Calculated properties

When monoclinic Ti₅NbC₃ (C2/m) is calculated with r²SCAN (remark: the magnetic order is undecided), the magnetic moment per atom is 0.05 μB per atom.
When orthorhombic NaCdSn (Imm2) is calculated with r²SCAN, the magnetic moment per atom is 0.00 μB per atom.